According to RPBE, Co adatom on Co(0001), 1.5% biaxial compression has a nearest Co neighbor distance at the minimum-energy binding site of 2.28 Å, a height above the topmost atom of the clean surface at the most stable adsorption site of 1.76 Å, a Bader charge in the ground-state adsorption site of 0.08 e, an absolute Hirshfeld spin moment of the adatom at its most stable site of 2.16 μB and an energy of the hcp hollow relative to the fcc hollow of -0.088 eV.